Simulation summary

Formula	Symmetry	System	Method	Remark	Result
MoB2	P63/mmc	-	MACE-MPA-0 (machine-learned potential)	without LO-TO splitting	highest Γ-point phonon frequency 837 cm-1
ordered Na₀.₇₅Li₀.₂₅Cl	No. 215	-	PET-OMAD-S (machine-learned potential)	-	volume per atom 26.8 Å³/atom
CuPt-ordered InP₀.₅As₀.₅	No. 160	-1.5% equibiaxial strain in (0001)	PW91	-	ΔE vs. the undeformed cell 4.765 meV/atom; mean in-plane stress σ∥ (positive = tensile) -1.837 GPa
Ca4P2O	I4/mmm	+2.25% shear strain between [001] and [110]	HSE06@PBE	-	calculated VBM–CBM gap 2.18 eV
Sr₃ScMnO₆	No. 15	-	PBE+U	-	calculated band gap on the k-point mesh, which may exceed the true gap (0 if below 0.1 eV) 1.43 eV
KScSn₂O₆	No. 38	keeping the KScTi₂O₆ lattice	r2SCAN	-	harmonic mean of the directional hole effective masses 1.569 mₑ
RuCo₂Si₆	No. 164	+1% equibiaxial strain in (112̄0)	MACE-MPA-0 (machine-learned potential)	-	ΔE vs. the undeformed cell 1.703 meV/atom; mean in-plane stress σ∥ (positive = tensile) 1.954 GPa
Na₂H₂SbI	No. 6	-	PBEsol	-	calculated min. direct gap 0.826 eV
YSnSbS₄	-	two-dimensional structure, keeping the ScSnSbS₄ lattice	AM05	doubtful	CBM depth below vacuum 4.26 eV
TiMoN2	P-6m2	-	optB88-vdW	-	volume per atom 9.9 Å³/atom
TiTaGe₂	No. 25	+3.6% biaxial (001) strain at constant perpendicular cell length	PBEsol	-	average nearest-neighbor distance 2.781 Å; shortest center-to-vertex distance in the Ta coordination polyhedron 2.790 Å; d_max from Ta to its first coordination shell 3.065 Å
Al3PAs2	Imm2	on the lattice of Ga3PAs2	PBEsol	without LO-TO splitting	highest Γ-point phonon frequency 425 cm-1